First-principles data

compound; space group; functional; remark; result
lanthanum scandate (001)/scandium(0001) interface; -; r2SCAN+rVV10; this method failed a lab check: a work of adhesion's change between two substrates; "work of separation 2.13 J/m²; work of adhesion (at most twice the metal's surface energy) 2.13 J/m²; contact angle 64.9 degrees"
R-3m NaTmS2(10-14) on C2/c Bi2Se3O10(100); -; r2SCAN+rVV10 with HSE06 band edges; 4f levels left out; "valence offset (film less substrate) 1.90 eV; conduction offset (film less substrate) 0.379 eV"
tetragonal AlInP2(112) [zincblende (110)] deposited on trigonal tin diselenide (0001); -; r2SCAN+rVV10; -; "work of separation 0.293 J/m²; shortest distance across 2.25 Å; interface dipole -0.504 eV"
Imm2 Cu2SnTe3(101) on I4/mmm BaO2(001); -; r2SCAN+rVV10 with HSE06 band edges; this method failed a lab check: a barrier's change between two metals on one substrate; "electron barrier 2.13 eV; hole barrier 1.72 eV"
monoclinic tantalum diantimonide (10-1) deposited on tetragonal Ca4As2O(001); -; r2SCAN+rVV10; this method failed a lab check: work of separation; work of separation 0.652 J/m²
P4/mmm Ba2Nb5O9(001) on Fm-3m Au(100); -; r2SCAN+rVV10; -; "work of separation 1.67 J/m²; shortest distance across 3.54 Å; contact potential -3.03 eV"
hexagonal magnesium(0001) deposited on rhombohedral ferric oxide (0001); -; r2SCAN+rVV10; this method failed a lab check: work of separation; work of separation 2.82 J/m²
hexagonal magnesium(0001) deposited on rhombohedral RbTbSe2(10-14), coincidence cell 2; -; r2SCAN+rVV10; -; "shortest distance across 2.76 Å; interface dipole 1.06 eV"
hexagonal Hf2S; P63/mmc, #194; DFT-r2SCAN; -; volume 19.4 Å³/atom
ZrS2 on SnSe2; -; r2SCAN+rVV10 with HSE06 band edges; this method failed a lab check: barrier for holes; hole barrier from the lower sheet into the upper 0.456 eV
rhombohedral KSmS2(10-14) deposited on cubic silicon(110), coincidence cell 2; -; r2SCAN+rVV10; -; "work of separation 0.784 J/m²; shortest distance across 2.25 Å; interface dipole -1.90 eV"
P63cm GdInO3(10-10) on Fm-3m LaP(100); -; r2SCAN+rVV10 with HSE06 band edges; 4f levels left out; "valence offset (film less substrate) -3.04 eV; conduction offset (film less substrate) 0.431 eV"
tetragonal HfNi2Al5; I4/mmm, #139; DFT-r2SCAN; -; "shear modulus 95 GPa; Young's modulus 230 GPa"
Pm-3m Sc3InN(100) on Im-3m Mo(100); -; r2SCAN+rVV10; -; "work of separation 4.99 J/m²; shortest distance across 2.16 Å; contact potential -0.659 eV"
cubic cadmium selenide (110)/cubic tin telluride (100) heterojunction, coincidence cell 2; -; r2SCAN+rVV10 with HSE06 band edges; -; "valence offset (film less substrate) -1.37 eV; conduction offset (film less substrate) -0.235 eV"
rhombohedral trinickel diselenide (10-11) deposited on silicon carbide (110) (F-43m); -; r2SCAN+rVV10; -; "shortest distance across 1.95 Å; interface dipole -0.300 eV"